Calculated properties

## SnEuN2 (P3m1, No. 156)
PET-OMat-S (machine-learned potential) results
volume per atom: 18.5 Å3/atom

## Sn3K4Si9P12 (Pm, No. 6)
PET-OMAD-S (machine-learned potential) results
volume per atom: 23.2 Å3/atom